Simulation summary

Calculations on CaAlF6 [Fm-3m] with HSE06 yield a sizes of the largest moments within atomic spheres (F) of 0.17 μB. Calculations on O at the N position (ON) in Sr₃GaN₃ (strontium gallium nitride) [P6₃/m] (in the growth that favours it most) with r2SCAN with HSE06 band edges (remark: further charges may be stable) yield a formation energy with Fermi level at valence band top (charge +1) of -0.61 eV.